DFT results

Task: estimate the HSE06 ΔSCF on r²SCAN+rVV10 geometries result for a C atom (in C4H10OSi; bonded to 3 H and O) of the adsorbed product of the step O-H* + O-Si(nPr)(OMe)2* → (O)2Si(nPr)(OMe)* + MeOH (earlier: Si(nPr)(OMe)3 binds at O-H and loses OMe as MeOH) on amorphous SiO2 surface with OH at an areal density of 4.1 nm⁻² (adsorbed at a surface density of 0.69 × 10¹⁴ per cm²) (remark: not checked against measurements; one small patch, and a learned potential made the glass; the surface is metastable, as it has a lower form; the product may have lower forms).
Answer: core-level C 1s binding-energy shift (relative to C bonded to 3 H and O in gaseous Si(nPr)(OMe)3) 0.20 eV